First-principles data

We ran r²SCAN on the (100) face of ScZrS in P4/nmm (7.2 Å thick film) and found that its mean distance to the nearest neighbour is 2.545 Å, its distance between the film's outermost nuclei is 5.772 Å and its shortest distance between two atoms is 2.475 Å.
When the (001) face of IrInO4 in P2/c (5.3 Å thick film) is calculated with r²SCAN, the mean distance to the nearest neighbour is 1.920 Å, the distance between the film's outermost nuclei is 4.377 Å and the shortest distance between two atoms is 1.795 Å.
We ran PBEsol on a (100)-oriented slab of TaVMo (film thickness ~8 Å, plane indexed on the ordered lattice, Cr replacing the outermost V atoms) and found that its mean distance to the nearest neighbour is 2.576 Å, its height between the outermost atoms is 6.086 Å and its distance from a replaced site to the nearest atom of the rest of the film is 2.552 Å.
When a sheet of V2Se in P4/nmm (2 layers) is calculated with r2SCAN+D3(BJ), the mean distance to the nearest neighbour is 2.537 Å, the height between the outermost atoms is 16.12 Å and the mean spacing of the layers is 9.498 Å.
We ran r²SCAN on the (100) face of Ti2Co2Pd in P4/mbm (6.7 Å thick film) and found that its mean distance to the nearest neighbour is 2.435 Å, its distance between the film's outermost nuclei is 5.202 Å and its shortest distance between two atoms is 2.336 Å.
We ran r²SCAN on the (11-20) face of Ni2Au3CuSn6 in P-31m (10.7 Å thick film) and found that its mean distance to the nearest neighbour is 2.609 Å, its distance between the film's outermost nuclei is 9.350 Å and its shortest distance between two atoms is 2.557 Å.
When the (10-10) surface of Ni3Ga2Al in P-3m1 (10.5 Å film) is calculated with r²SCAN, the mean distance to the nearest neighbour is 2.416 Å, the distance between the film's outermost nuclei is 9.445 Å and the shortest distance between two atoms is 2.314 Å.
We ran PBEsol on a (001)-oriented slab of Ca4LaSe5 (~15 Å slab cut parallel to {100} of the cubic parent structure, with Mg occupying the outermost Ca sites) and found that its mean distance to the nearest neighbour is 2.796 Å, its height between the outermost atoms is 11.81 Å and its distance from a replaced site to the nearest atom of the rest of the film is 2.640 Å.